When the (100) surface plane of HgZn2Se3 (Imm2) (6.1 Å thick) is calculated with GGA-PBEsol, the theoretical smallest direct gap is 1.429 eV. We ran HSE on the (001) surface plane of NaBiO2 (C2/c) (9.6 Å thick) and found that its ionization potential is 5.3 eV. We ran GGA-PBE on the (110) surface plane of zincblende aluminium phosphide (13.6 Å thick) and found that its mean distance to the nearest neighbour is 2.360 Å, its distance between the film's outermost nuclei is 12.04 Å and its shortest distance between two atoms is 2.331 Å. When the (11-20) surface plane of AgCrSeTe (R3m) (4.3 Å thick) is calculated with GGA-PBEsol, the largest spin moment on one atom is 3.137 μB. We ran rev-vdW-DF2 on substitutional P on the S site (next to 3 Ta) in WTaS4 (P-6m2) (substitution level 1/16) and found that its density of states within about 0.4 eV of the Fermi level is 0.351 states/eV per atom. When Hg substituting for Al in In2GaAlP4 (P3m1) (1 in 4) is calculated with r²SCAN (remark: doubtful: it includes the strain energy of another functional's geometry), the substitution energy is 2.4 eV. When a sheet of HfPtS4 (P2/m) (1 layer) is calculated with PBE+D3(BJ) (remark: doubtful: the cell's symmetry or starting geometry may have kept it from a lower structure), the mean distance to the nearest neighbour is 2.447 Å. We ran PET-OMat-S (machine-learned potential) on the (110) surface plane of B19 MgCd (6.9 Å thick) and found that its surface energy is 0.6 J/m². When the (110) surface plane of CrCo2Al (Fm-3m) (4.0 Å thick) is calculated with WC (remark: doubtful: it includes the strain energy of another functional's geometry), the surface energy is 2.5 J/m². When an ultrathin sheet of NbOI2 (niobium oxide diiodide) (C2) (1L) is calculated with LDA (remark: doubtful), the energy of formation is -1.8 eV per atom. When In2AlAs3 (Pm) is calculated with revPBE+D3(BJ) (remark: doubtful: it includes the strain energy of another functional's geometry), the energy of formation is -0.2 eV per atom. When the (010) surface plane of HfVSi4 (Amm2) (3.6 Å thick) is calculated with vdW-DF-C09, the work function is 4.4 eV. When the (0001) surface plane of α-titanium (P6_3/mmc) (13.7 Å thick) is calculated with MEAM (force field), the surface energy is 2.1 J/m². Experiment gives Ti (P63/mmc) a mean surface energy of 1.7 J/m². When an ultrathin sheet of MoSeTe (R3m) (1L) is calculated with r²SCAN (remark: doubtful), the electron affinity is 4.3 eV. We ran GGA-PBE on GeSc2Te4 (I-4m2) and found that its lattice constant a is 5.924 Å and its lattice constant c is 11.73 Å. We ran r²SCAN on the (110) surface plane of MoRuSi (F-43m) (8.1 Å thick) and found that its surface energy is 2.6 J/m². When an ultrathin sheet of Bi2Sb2SeTe5 is calculated with PBE0@PBE, the theoretical widest gap near the Fermi level is 1.577 eV and the theoretical gap between filled and empty levels is 1.577 eV. When substitutional Sb on the Se site in Mo2SeTe3 (P-6m2) (substitution level 1/6) is calculated with LDA (remark: doubtful: it includes the strain energy of another functional's geometry), the substitution energy is 1.4 eV. We ran r²SCAN+rVV10 on the (10-10) surface plane of CoNi2Al3 (P-3m1) (10.5 Å thick) and found that its density of states within about 0.2 eV of the Fermi level is 0.629 states/eV per atom. When the (111) surface plane of Ge (germanium) (9.8 Å slab, dangling bonds saturated with H) is calculated with SevenNet-l3i5 (machine-learned potential), the surface energy relative to the bulk and H2 molecules is 0.348 J/m². When the (100) surface plane of matlockite-type samarium oxychloride (3.9 Å thick) is calculated with GGA-PBEsol (remark: doubtful: differences from other cells or methods may come from unequal k-meshes, smearings or other settings), the largest spin moment on one atom is 4.934 μB. When B2 CrFe is calculated with MEAM (force field), the volume is 12 Å³ per atom. We ran optB86b-vdW on a neutral Pt vacancy (site 1 of 3) in ZrPt3Si4 (Pm) (32-atom cell, from the pure elements) (remark: doubtful: it includes the strain energy of another functional's geometry) and found that its defect formation energy is 1.5 eV. We ran PET-MAD-S 1.6 (machine-learned potential) on an ultrathin sheet of Ge2TeSe (remark: doubtful: it relaxed to a cell whose proportions differ from the given one's by over 8%) and found that its energy of formation is 0.0 eV per atom.